DFT-LDA gives tetragonal ZnMg$_{5}$ [P4/mmm] a theoretical band gap of 0.00 eV.
HSE predicts that hexagonal In$_{3}$CoSc$_{3}$Ge$_{2}$(10$\bar{1}$0) surface [P$\bar{6}$2m] (film 18.2 angstroms in thickness) (remark: doubtful: it includes the strain energy of another functional's geometry) has a surface energy of 0.99 J/m2.
GGA-PBEsol gives trigonal GaIn$_{3}$As$_{4}$(11$\bar{2}$0) surface [P3m1] (film 6.3 angstroms in thickness) an ionization potential of 5.25 eV.
r²SCAN predicts that rhombohedral Ga$_{4}$InAs$_{2}$Sb$_{3}$ [R3m] has a lattice constant a of 4.271 Å, a lattice constant c of 52.30 Å, a density of 5.478 g/cm³, a mean distance to the nearest neighbour of 2.562 Å and a shortest distance between two atoms of 2.458 Å.
PBEsol+DMFT predicts that tetragonal CrBa$_{2}$O$_{3}$F(100) surface [P4/nmm] (film 5.9 angstroms in thickness) has a largest lasting moment of a d shell in the paramagnet of 2.914 μB and a largest instantaneous moment of a d shell of 3.043 μB.
GGA-PBEsol predicts that tetragonal Ni$_{2}$Pt$_{2}$Co$_{3}$Fe$_{3}$(110) surface [P4mm] (film 3.9 angstroms in thickness) has a mean distance to the nearest neighbour of 2.384 Å, a distance between the film's outermost nuclei of 2.209 Å and a shortest distance between two atoms of 2.322 Å.
rVV10 predicts that a sheet of TaSn3S8 [C2/m] (1 layer) has a formation energy of -0.55 eV/atom.
r²SCAN predicts that an Ag-on-Cu substitution in tetragonal Cu$_{2}$Pd$_{3}$W [P4/mmm] (1 of 8 replaced) has a substitution energy of 0.39 eV.
GGA-PBEsol predicts that the (010) surface of M-type GdTaO4 [C2/c] (16.5 Å film) has a mean distance to the nearest neighbour of 1.948 Å, a distance between the film's outermost nuclei of 15.71 Å and a shortest distance between two atoms of 1.842 Å.
GGA-PBEsol predicts that P substituting for O in BaB2PbO6 [R-3] (1 in 24) has a substitution energy of 5.35 eV.
r2SCAN+SOC gives rhombohedral GaZn$_{3}$Y$_{2}$La$_{2}$ [R3m] (remark: doubtful: it includes the strain energy of another functional's geometry) a formation energy of -0.42 eV/atom.
SOGGA gives a neutral vacancy on the Ag sublattice (site 3 of 3) in triclinic Ag$_{5}$Pd$_{2}$La$_{4}$ [P$\bar{1}$] (33 atoms per supercell, pure elements as reference) (remark: doubtful: it includes the strain energy of another functional's geometry) a formation energy of 0.65 eV.
CHGNet 0.3.0 (machine-learned potential) predicts that tetragonal CdZn$_{7}$Hf$_{4}$Y$_{4}$ [I4/mmm] (intermediate defect pair) has an interaction energy of the pair (negative for attraction) of -0.029 eV.
HSE predicts that a (100)-cut slab of Ga$_{2}$Mo$_{2}$Hf (thickness ≈ 10 Å, indices referred to the ordered cell, Sn substituted for the outermost Ga) has a density of states within about 0.2 eV of the Fermi level of 0.469 states/eV per atom.
HSE predicts that a neutral vacancy on the Si sublattice (next to 2 Hf, 6 Ni and 1 Ti) in orthorhombic Ni$_{4}$TiHf$_{2}$Si$_{4}$ [Immm] (cell size N$_{atoms}$ = 33) has a density of states within about 0.4 eV of the Fermi level of 0.310 states/eV per atom.
MS-B86bl gives trigonal BiIn$_{3}$Au$_{3}$Sb$_{2}$(11$\bar{2}$0) surface [P3m1] (film 9.3 angstroms in thickness) a work function of 4.16 eV.
HSE predicts that monoclinic InYSe$_{3}$(010) surface [P2$_{1}$/m] (film 8.3 angstroms in thickness) has a theoretical smallest direct gap of 2.504 eV.
MACE-MPA-0 (machine-learned potential) predicts that tetragonal Pt$_{7}$Pd$_{5}$Sc$_{2}$Mg$_{2}$ [I$\bar{4}$2m] has a shear modulus (Hill average) of 61.92 GPa, a Young's modulus (Hill average) of 163.5 GPa, a highest zone-centre vibration of the computed cell of 248.2 cm⁻¹, an energy of mixing from MgScPd6 and MgScPt6 in the P4/mmm structure of -12.57 meV/atom, a Poisson's ratio (Hill average) of 0.320 and a longitudinal speed of sound in a polycrystal of 4.209 km/s.
HSE gives tetragonal Mo$_{3}$V$_{5}$(110) surface [P4/mmm] (film 10.7 angstroms in thickness) a theoretical band gap of 0.00 eV.
r²SCAN predicts that a Sn-on-In substitution in hexagonal AlInPt$_{2}$Mg$_{4}$ [P$\bar{6}$m2] (1 of 4 replaced) (remark: doubtful) has a density of states within about 0.4 eV of the Fermi level of 0.248 states/eV per atom.
r2SCAN+rVV10 gives a Ca-on-Mg substitution in monoclinic MgC$_{2}$O$_{4}$ [P2$_{1}$/c] (1 of 4 replaced) a theoretical widest gap near the Fermi level of 3.906 eV and a theoretical gap between filled and empty levels of 3.906 eV.
r²SCAN gives a neutral Te antisite on the Ni site in triclinic NiTeO$_{4}$ [P$\bar{1}$] (cell size N$_{atoms}$ = 36) a net spin moment of the cell of 2.001 μB and a largest spin moment on one atom of 1.659 μB.
r²SCAN predicts that tetragonal Cu$_{4}$Au$_{5}$Ge [P4/mmm] has a volume of 15.2 Å³/atom.
r2SCAN+SOC gives a neutral vacancy on the N sublattice (next to 1 Y and 5 Zr) in orthorhombic Zr$_{3}$YN$_{4}$ [Cmmm] (32 atoms per supercell, pure elements as reference) a formation energy of 3.75 eV.